Simulation summary

formula & case & method & angle between the c axis and the displacement of the defect P atom [degrees] \\
\hline
α-quartz GeO2 & complex of an Y atom occupying a Ge lattice site and a P atom occupying a Ge lattice site (Y_Ge–P_Ge), charge 0, C1 symmetry, local vibrational mode: the 6th highest of 9, in a phonon gap & r²SCAN & 35 \\